When the (001) surface plane of CsCuSe3Zr (No. 63) is calculated with DFT-r2SCAN, the surface energy per unit area is 0.4 J m⁻².

We ran r2SCAN+rVV10 on the (116) surface of BaCdBi2 (I4/mmm) and found that its surface energy per unit area is 0.6 J m⁻².